DFT results

In₂N₅Sc₂Y (R-3m)
functional: GGA-PBEsol
static permittivity: 45.3